{"compound": "a-SiC:H with 42 at.% H (modeled as Si40C44H60)", "system": "reaction Si-Si + H2O → Si-OH + H-Si of one molecule with one Si-Si bond, at one 2.49 Å bond picked for a low product, with the attacked Si bonded to 1 H, 2 C and 1 Si, and the leaving Si to 3 C and 1 Si at angles of 98°, 107° and 135° to the bond, in the product", "method": "r2SCAN+rVV10", "remark": "the glass is a bond-switching model", "separation between the attacked Si and the departing Si [Å]": 3.91, "r(Si_attacked–O_molecule) [Å]": 1.66, "O(molecule)–H(transferred) distance [Å]": 2.32, "distance between the leaving Si and the transferred H [Å]": 1.46}
{"compound": "a-Si:H with 10 at.% H (H12Si108 model)", "system": "reaction Si-Si + H2O → Si-OH + H-Si of one molecule with one Si-Si bond, at one 2.37 Å bond picked as typical, with the attacked Si bonded to 4 Si, and the leaving Si to 4 Si at angles of 90°, 96° and 116° to the bond, in the product", "method": "r2SCAN+rVV10", "remark": "a learned potential made the glass", "separation between the attacked Si and the departing Si [Å]": 3.49, "r(Si_attacked–O_molecule) [Å]": 1.71, "O(molecule)–H(transferred) distance [Å]": 3.70, "distance between the leaving Si and the transferred H [Å]": 1.52}